Formula	Method	Remark	Result
a single Ti adatom on Pt(111) under 1.5% of biaxial tension	RPBE	not checked against measurements	surface migration energy by the hopping mechanism, easiest direction 0.262 eV
Sn_1 on Cu(110)	RPBE	the same calculation in r2SCAN+rVV10 missed its lab check on barriers	surface migration energy by the hopping mechanism, easiest direction 0.227 eV; activation energy for adatom hopping in the second easiest direction 1.070 eV; Ea (exchange mechanism, adatom with surface atom) 0.292 eV
single Pt adatom on 3% biaxially tensile-strained Ru(0001)	RPBE	not checked against measurements	surface migration energy by the hopping mechanism, easiest direction 0.387 eV
a single Zn adatom on monolayer 1T-ZrS2	r2SCAN+rVV10	this method missed its lab check on barriers; a lower route may have been missed; may depend on the cell and k-mesh	surface migration energy by the hopping mechanism, easiest direction 0.254 eV